Simulation summary

The (001) surface plane of Ni6Au11Ge7 (P21) (slab: large) was studied in RPBE, where its E_ads(C) from RPBE equals 3.87 eV.

The (111) surface plane of YPtPb (F-43m) was studied in RPBE, where its E_ads(C) from RPBE equals 3.35 eV, its RPBE adsorption energy of CH3 equals 0.48 eV and its DFT-RPBE adsorption energy of atomic carbon minus that of CH3 equals 2.87 eV.

Within RPBE, the (211) surface plane of Li4Ir7As6 (Im-3m) is found to have an E_ads(C) from RPBE of 2.01 eV.

The (101) surface plane of fct CoPt (slab: large) was studied in RPBE, where its E_ads(C) from RPBE equals 2.38 eV, its RPBE adsorption energy of CH3 equals 0.86 eV and its DFT-RPBE adsorption energy of atomic carbon minus that of CH3 equals 1.53 eV.

Within RPBE, the (010) surface of MgCo8CdB8 (P2/c) (slab: large) is found to have an E_ads(C) from RPBE of 3.42 eV, an E_ads(O) from RPBE of -0.44 eV and a DFT-RPBE ΔΔE_ads(C − O) of 3.86 eV.

The (201) surface plane of ScPd6Sn (P4/mmm) was studied in RPBE, where its E_ads(C) from RPBE equals 2.78 eV, its RPBE adsorption energy of CH3 equals 0.79 eV and its DFT-RPBE adsorption energy of atomic carbon minus that of CH3 equals 2.00 eV.

Within RPBE, the (010) surface plane of Pd9Be7Al2 (Cmmm) is found to have an E_ads(C) from RPBE of 4.20 eV, a RPBE adsorption energy of CH3 of 0.84 eV and a DFT-RPBE adsorption energy of atomic carbon minus that of CH3 of 3.36 eV.

Within RPBE, the (0001) surface plane of V13WS26 (P-3) is found to have an E_ads(C) from RPBE of 3.64 eV.